At the PBEsol+D3(BJ) level, tetragonal AlMg2NaTe4 in I-42m (remark: doubtful: it relaxed to a cell whose proportions differ from the given one's by over 8%) shows a mean atomic volume of 31.8 Å3/atom. According to DFT-r2SCAN, orthorhombic CuLi$_4$NBrCl in Imm2, #44 (+1% equibiaxial strain in (010)) has a longest Li–neighbour distance in the first coordination sphere of 1.995 Å and an out-of-plane strain normal to (010) of -0.651 %. At the WC level, KSrBiI6 in P312 shows a calculated min. direct gap of 2.709 eV. According to PET-MAD-S 1.6 (machine-learned potential), monoclinic Al$_3$Zn$_3$SbAs$_2$Se$_3$ in Cm, #8 has an isotropic aggregate V$_S$ of 2.678 km/s and a Debye temperature from elastic constants of 307.7 K. At the DFT-PBEsol level, Sr2SeTe in P4/nmm (remark: without LO-TO splitting) shows a highest phonon wavenumber at q = 0 (without LO–TO splitting) of 210 1/cm. At the SevenNet-l3i5 (machine-learned potential) level, trigonal Ni$_2$LaBaAs$_2$ in P-3m1, #164 (remark: without LO-TO splitting) shows a highest phonon wavenumber at q = 0 (without LO–TO splitting) of 161 1/cm. According to PBEsol+SOC, orthorhombic TiVB$_2$ in Amm2, #38 (at 10 GPa) has a DOS near E$_F$ (about ±0.2 eV) of 0.451 states/eV per atom. At the DFT-PBEsol level, monoclinic LaHTe$_2$ in P2$_1$/m, #11 (remark: doubtful) shows an average electronic part of the relative permittivity of 8.691 and a directionally averaged long-wavelength refractive index of 2.948. According to DFT-PBEsol, 9R-RuBaO$_3$ (strained +3.6% in shear between [1-100] and [11-20]) has a lowest Γ-point phonon frequency excluding acoustic modes (imaginary reported as negative) of 52.35 1/cm. At the DFT (LDA) level, cubic Sn$_8$Pt$_3$Ir in Pm-3m, #221 (remark: doubtful: it includes the strain energy of another functional's geometry) shows an alloy formation enthalpy from the Fm-3m parent compounds PtSn$_2$ and IrSn$_2$ of -16.66 meV/atom. At the BEEF-vdW level, BaMo2O4 in Imma (remark: without LO-TO splitting) shows a highest phonon wavenumber at q = 0 (without LO–TO splitting) of 553 1/cm. According to DFT-PBEsol, Sr2CN2F2 in P-3m1 (+1% uniaxial strain along [1-100]) has a strain energy of 0.360 meV/atom and a uniaxial tensile stress (negative in compression) of 0.702 GPa. According to PET-OMat-S (machine-learned potential), half-Heusler PtMgSb (-0.5% equibiaxial strain in (110)) (remark: without LO-TO splitting) has a highest phonon wavenumber at q = 0 (without LO–TO splitting) of 230 1/cm. At the DFT-r2SCAN level, cubic CdPd$_2$Zr in Fm-3m, #225 shows a crystallographic density D$_x$ of 9.798 g/cm3, a mean NN distance of 2.841 Å, an a-axis lattice constant of 6.560 Å and an average Cd-site bond length (8 nearest neighbors) of 2.841 Å. According to DFT-PBEsol, monoclinic Mg$_3$LiRbO$_4$ in Cm, #8 has a static ε$_r$ of 9.2. At the DFT-PBEsol level, rhombohedral SnCd$_3$S$_3$Se in R3m, #160 shows a DOS near E$_F$ (about ±0.2 eV) of 0.101 states/eV per atom.